{"compound": "ordered Cd0.5Zn0.5S", "space_group": "P-4m2, #115", "method": "PBE0@PBE", "theoretical smallest direct gap [eV]": 3.257}